According to rVV10, Mo2Re2S5Se2Te in #6 (uniaxial strain ε = +1% along [100]) has a volume of 20 A^3/atom.
According to TASK, orthorhombic iron disilicide ((100) plane strained biaxially by -3%) has a conduction-band effective mass of 5.91 m_e.
According to WC, RbMg3CdP3 in Pmm2 has a conduction-band effective mass of 0.37 m_e.
According to hybrid DFT (HSE06), RhSnTe in #14 (1.5 GPa) has a volume of 22 A^3/atom.
According to DFT (PBEsol), TaAg in P4/mmm has an E_f of 0.3 eV/atom.
According to AK13, BaSrCa2Sb2O in I4mm has a conduction-band effective mass of 0.32 m_e.
At the HSE06+D3(BJ) level, C14H14N4O6 in P-1 (at 6 GPa) shows a computed minimum direct band gap of 3.599 eV.
According to SevenNet-0 (machine-learned potential), CdNiPtTi in #119 (remark: doubtful: it relaxed to a cell whose proportions differ from the given one's by over 8%) has an elastic constant C44 of 39.60 GPa, a Poisson's ratio ν_H in the Hill approximation of 0.437, a longitudinal sound velocity v_l (polycrystalline) of 3.914 km/s, an aggregate shear-wave velocity V_S of 1.306 km/s and a Debye temperature from elastic constants of 177.1 K.
According to r²SCAN+D3(BJ), 1T-titanium(IV) telluride ((11-20) plane strained biaxially by -2%) has an out-of-plane strain normal to (11-20) of 0.920 %.
According to hybrid DFT (HSE06), Ge2LiP3 in #9 has a computed minimum direct band gap of 1.617 eV.
According to WC, TaNb2VN4 in Pmm2 has a lowest ω_opt(Γ) (< 0 if imaginary) of 184.2 cm-1.
At the DFT (PBEsol) level, PdS (palladium monosulfide) in #194 ((0001) plane strained biaxially by +2%) (remark: doubtful) shows an average band velocity magnitude at E_F of 3.724 10⁵ m/s.
At the DFT (r2SCAN) level, CoNi3Si4 in #26 ((001) plane strained biaxially by -4.5%) shows a D(E) averaged from about 0.4 eV below to about 0.4 eV above E_F of 0.268 states/eV per atom, a total energy per atom referenced to zero strain of 45.44 meV per atom and a mean in-plane stress (negative in compression) of -14.44 GPa.
At the DFT (PBEsol) level, CrCs4Te4 in #121 (remark: doubtful) shows a conduction-band effective mass of 1.62 m_e.
At the EAM (force field) level, AuFePd6 in #123 shows a lowest ω_opt(Γ) (< 0 if imaginary) of 86.84 cm-1.
According to DFT (r2SCAN), Br6CsI in #2 (P1 before optimization) has a D_calc of 3.815 g cm⁻³, an average nearest-neighbor distance of 2.748 Å, a lattice parameter along the a axis of 5.546 Å, a b lattice parameter of 7.182 Å, a unit-cell parameter c of 8.772 Å and a closest interatomic contact involving cesium of 3.719 Å.